DFT results

compound	space group	functional	calculated E_g (direct) [eV]
monoclinic BiNbO6Sr2	C2/m	r2SCAN+rVV10	2.317